HSE06 hybrid DFT predicts that CdTlNa<sub>2</sub>F<sub>8</sub> in No. 47 has a largest sphere-integrated F moment magnitude of 0.30 μ_B.